DFT results

compound; space group; case; method; remark; result
MnZn; P4/mmm; -; vdW-DF-cx+SOC; doubtful; net magnetic moment 1.4 μB per atom
BaSrZn2Cl8; I-4; -; GLLB-SC; -; hole mass (harmonic mean over directions) 1.698 m_e
Rh5CuAl6; Cmmm; -; r2SCAN+rVV10; -; formation energy -1.0 eV per atom
CaRh3Ge2; P6/mmm; -3% strain applied along the [0001] axis; HISS; -; uniaxial stress, positive in tension -6.423 GPa